Calculated properties

Compound; Symmetry; System; Theory; Remark; Directionally averaged hole effective mass (harmonic mean) [m_0]
C3H3N7S3; P-1; under 3 GPa pressure; PBEsol+D3; doubtful; 2.731